First-principles data

crystal  space group  functional  remark  result
MoNi₇  Fm3̄m  MS-PBEl  doubtful  ΔE_f 0.07 eV atom⁻¹
Tl₂FeF₅  P4/mmm  PBEsol  -  max. atomic spin moment m_s 4.048 Bohr magnetons